Calculated properties

compound & space group & functional & remark & result \\
\hline
Cu2SiSTeSe & P2_1 & GGA-PBEsol & - & direction-averaged hole mass m_h (harmonic mean) 0.548 m_e; Hill shear modulus 30.88 GPa; Young's modulus E in the Hill approximation 81.37 GPa; Poisson's ratio (Voigt–Reuss–Hill average) 0.318; polycrystalline longitudinal elastic wave velocity v_l 4.673 km s⁻¹ \\
CuGaCl4 & I-4 & GGA-PBEsol & doubtful: two programs disagree under PBEsol & direction-averaged hole mass m_h (harmonic mean) 5.024 m_e \\
In2Al5P4As3 & R3m & r²SCAN & - & direction-averaged hole mass m_h (harmonic mean) 0.324 m_e \\
Lu2YAlO6 & R-3 & GGA-PBEsol & - & direction-averaged hole mass m_h (harmonic mean) 2.023 m_e; Hill shear modulus 74.21 GPa; Young's modulus E in the Hill approximation 189.9 GPa; elastic stiffness c11 330.4 GPa; elastic stiffness c12 127.0 GPa; elastic stiffness c13 56.31 GPa \\